Computed values

mohite (dicopper tin trisulfide), +1% uniaxial deformation along [001] by PBEsol+D3 => computed E_gap 0.00 eV
RbKBaSnI6 (R3, no. 146) by DFT-PBEsol => hole effective mass mh* harmonically averaged over directions 1.200 m_e, G_Hill 3.68 GPa, VRH-averaged elastic modulus E 10.16 GPa, C11 21.65 GPa, C12 14.60 GPa, C13 12.02 GPa
Ti3CrN4 (Pm-3m, no. 221) by MACE-MPA-0 (machine-learned potential) => formation energy per atom -1.43 eV per atom
ZrNi4Ga (F-43m, no. 216) by DFT-HSE06 => formation energy per atom -0.37 eV per atom